Calculated properties

r2SCAN predicts that Hf2NbTiCr2N6 (space group C2) has a mass per unit volume of 9.117 g/cc, a mean nearest-neighbour (NN) spacing of 2.120 Å, a cell length a of 5.369 Å, a lattice parameter b of 9.226 Å, a lattice parameter c of 5.364 Å and a β angle of the conventional unit cell of 109.9 °.
PBEsol gives UAg3O4 (space group I4/mmm) a mass per unit volume of 9.026 g/cc, a mean nearest-neighbour (NN) spacing of 2.203 Å, a cell length a of 4.557 Å, a lattice parameter c of 11.09 Å and an Ag-site bond length averaged over the 6 nearest neighbours of 2.551 Å.